- RhIr2Al8 (Immm): DFT-r2SCAN real dielectric function ε1(633 nm) 2.6, ε2 at 633 nm 15
- monoclinic RbNCl (#14): r2SCAN+rVV10 theoretical direct band gap 4.36 eV
- monoclinic rubidium lanthanum yttrium sulfide Rb₃La₂YS₆ (#12): r2SCAN+rVV10 formation energy relative to the convex hull 7 meV/atom, E_coh per atom 4.99 eV atom⁻¹, ρ 3.86 g/cm^3
- monoclinic calcium scandium telluride CaSc₂Te₄ (#10): r2SCAN+rVV10 pressure derivative of the band gap -65.8 meV/GPa, theoretical bandgap volume deformation potential αV 2.59 eV, theoretical dE_g^dir/d ln V 2.59 eV, modulus of hydrostatic compression 39.3 GPa
- LiScF4 (I41/a): DFT-r2SCAN r2SCAN band gap without spin-orbit coupling 7.00 eV
- K2YbHgF6 (C2): DFT-r2SCAN N(EF) 0.15 per eV per atom
- Sc3Pt4Zn (P4/mmm): DFT-r2SCAN worst-axis ρ0λ 49.0 ×10⁻¹⁶ Ω m²
- monoclinic intermetallic Ni₅Pt₆In (#10): DFT-r2SCAN N(EF) 0.81 per eV per atom
- orthorhombic intermetallic Mg₂Pd₃Sn (#65): DFT-r2SCAN number of electrons in occupied 4d states per Pd atom 9.6, mean energy of the filled palladium 4d states measured from the Fermi level -3.30 eV, number of electrons in occupied 5s states per Sn atom 1.4, mean energy of the filled tin 5s states measured from the Fermi level -8.21 eV, number of electrons in occupied 5p states per Sn atom 3.0, mean energy of the filled tin 5p states measured from the Fermi level -3.83 eV
- monoclinic rubidium lead iodide Rb₂Pb₃I₈ (#12): r2SCAN+rVV10 number of electrons in occupied 4p states per Rb atom 6.0, Rb 4p-band center vs. VBM (occupied states) -9.98 eV, number of electrons in occupied 6s states per Pb atom 2.0, Pb 6s-band center vs. VBM (occupied states) -6.64 eV, number of electrons in occupied 6p states per Pb atom 1.6, number of electrons in occupied 5p states per I atom 5.4
- Sr6Sn2Si (P-62m): DFT-HSE06 theoretical Eg (with SOC) 0.00 eV
- monoclinic intermetallic Sc₈NiSn₂ (#12): DFT-r2SCAN electric field gradient Vzz at Ni -7.23 ×10²¹ V/m², EFG asymmetry parameter η at the Ni site 0.42, Ni quadrupolar coupling constant CQ (absolute value) 28.3 MHz, max. NQR freq. (Ni) 14.6 MHz, electric field gradient Vzz at Sn 5.80 ×10²¹ V/m², EFG asymmetry parameter η at the Sn site 0.01
- monoclinic BaCs₂As₂O₆ (#12): DFT-r2SCAN conduction-band effective mass 0.92 m0
- tetragonal zirconium copper germanide ZrCu₂Ge₂ (#139): DFT-r2SCAN shear elastic modulus 40.1 GPa, elastic modulus (E) 109 GPa, Poisson's ratio ν 0.36, ρ 7.84 g/cm^3, modulus of hydrostatic compression 134 GPa, AU 0.53
- Sc2AgGa (Fm-3m): DFT-r2SCAN volume-normalized absorption cross section of a small nanosphere in water (400–700 nm) 18 μm²/μm³, volume-normalized absorption cross section of a small nanosphere in water (700–1350 nm) 7.2 μm²/μm³
- BaSr2Ag9 (R-3m): DFT-r2SCAN minimum Ag–Ag interatomic distance 2.86 Å, minimum Sr–Ag interatomic distance 3.38 Å, minimum Ba–Ag interatomic distance 3.39 Å
- cubic actinium uranium oxide Ac₂U₂O₇ (#227): r2SCAN+U density of states effective mass for electrons 0.60 m0, conduction band effective density of states Nc at 300 K 1.2e+19 per cm³, energy offset of the next same-spin conduction band 0.61 eV, hole effective mass 33 m0, density of states effective mass of holes 16 m0, VB effective density of states at 300 K 1.5e+21 per cm³
- Ca7H12Cl2 (P-6): DFT-r2SCAN bulk modulus K 49 GPa
- orthorhombic intermetallic Pd₆ZnAl₅ (#71): DFT-r2SCAN ΔHf -0.85 eV atom⁻¹
- rhombohedral intermetallic Hf₃V₈In (#160): DFT-r2SCAN number of electrons in occupied 5p states per In atom 2.8, mean energy of the filled indium 5p states measured from the Fermi level -2.74 eV
- HgAsP (P-1): r2SCAN+rVV10 (remark: metallic, and in good metals electrons carry most of the heat) ratio of bulk to shear moduli (K/G) 2.69, longitudinal elastic wave velocity (vl) 2.51 km/s, transverse elastic wave velocity vt 1.25 km/s, Debye velocity 1.41 km/s, characteristic Debye temperature Θ 148 K, κ_min 0.35 W/m·K
- rhombohedral intermetallic LaRh₃ (#166): DFT-r2SCAN CIE 1976 lightness 84, a* value 2, yellowness (b*) 5, CIELAB chroma C* 5
- tetragonal intermetallic CrNi₁₅Zn₄ (#123): DFT-r2SCAN shear elastic modulus 86.9 GPa, elastic modulus (E) 227 GPa, Poisson's ratio ν 0.30, ρ 9.02 g/cm^3, modulus of hydrostatic compression 194 GPa, AU 1.3
- rhombohedral sodium manganese indium sulfide Na₃MnIn₃S₈ (#166): DFT-HSE06 theoretical band gap Eg 1.48 eV